Computed values

Mn2Rh4PtAlB2 in P4/mbm | r²SCAN | ferromagnetic stabilization energy relative to the lowest competing magnetic order: -54 meV per magnetic atom